DFT results

DFT (PBEsol) gives monoclinic HKO$_{2}$Se [P2$_{1}$/m] a mean distance between the H site and its first-shell neighbors of 1.556 Å.